DFT results

HSE gives Pb substituting for Sn in MgSnBi2 [I-42d] (10% Pb) (remark: doubtful: the k-points may have missed a band edge, or a crossing of bands) a theoretical ε(lowest unoccupied) − ε(highest occupied) of 0.176 eV.
r²SCAN gives orthorhombic W₂Co₄NiPt [Cmmm] a D_calc of 14.74 g/cc, a mean distance to the closest neighbouring atom of 2.497 angstrom, an average distance d_avg from Pt to the 12 nearest atoms of 2.615 angstrom and an average distance d_avg from Ni to the 12 nearest atoms of 2.538 angstrom.
PBEsol+DMFT gives tetragonal Co₂ZnGe [P4/mmm] a maximum dynamically screened moment of a d shell in the paramagnetic state of 0.184 μ_B and a largest unscreened (instantaneous) d-shell local moment of 1.346 μ_B.
GGA-PBEsol predicts that rhombohedral CoPd₂Pt [R3m] has a cell volume per atom of 13.8 Å^3/atom.